First-principles data

Compound	Symmetry	System	Method	Remark	Result
BaSr$_{2}$CaSb$_{2}$O	I4mm, No. 107	-	LDA	-	hole mass (harmonic mean over directions) 0.212 m_e; shear modulus (Hill average) 24.86 GPa; Young's modulus (Hill average) 62.37 GPa; elastic constant C11 90.81 GPa; elastic constant C12 24.79 GPa; elastic constant C13 25.46 GPa
Ca$_{2}$Pb$_{2}$Te$_{3}$S	I4/mmm, No. 139	-	r²SCAN	-	hole mass (harmonic mean over directions) 0.152 m_e; shear modulus (Hill average) 25.60 GPa; Young's modulus (Hill average) 64.39 GPa; Poisson's ratio (Hill average) 0.258; longitudinal speed of sound in a polycrystal 3.640 km/s; transverse speed of sound in a polycrystal 2.080 km/s
NaLiS$_{2}$	I$\bar{4}$m2, No. 119	-	r²SCAN	doubtful	hole mass (harmonic mean over directions) 0.969 m_e
In$_{2}$PSb	I$\bar{4}$2d, No. 122	-	r²SCAN+D3(BJ)	-	hole mass (harmonic mean over directions) 0.093 m_e
CaSe2O5	C2/c	-	PBEsol	-	hole mass (harmonic mean over directions) 2.982 m_e
Be3Se2S	C2/m	-	LDA	-	hole mass (harmonic mean over directions) 0.565 m_e; energy of mixing from BeSe and BeS in the P-3m1 structure 1.922 meV/atom
MoSSe	R3m, No. 160	2D slab, 2 layers	r²SCAN+D3(BJ)	-	hole mass (harmonic mean over directions) 0.839 m_e
Sc$_{2}$In$_{3}$GaN$_{6}$	C2/m, No. 12	-	EV93	doubtful	hole mass (harmonic mean over directions) 0.495 m_e
BaCa3Mg4P4H4	I4mm	-	AM05	-	hole mass (harmonic mean over directions) 1.034 m_e
Ag$_{2}$CuPS$_{4}$	I$\bar{4}$, No. 82	-	PBEsol	-	hole mass (harmonic mean over directions) 0.805 m_e; shear modulus (Hill average) 14.51 GPa; Young's modulus (Hill average) 40.90 GPa; elastic constant C11 97.14 GPa; elastic constant C12 71.08 GPa
LiScI4	C2/m	-	LDA	doubtful	hole mass (harmonic mean over directions) 0.903 m_e
GaSiO$_{3}$	P$\bar{3}$1m, No. 162	-	PBEsol	-	hole mass (harmonic mean over directions) 1.077 m_e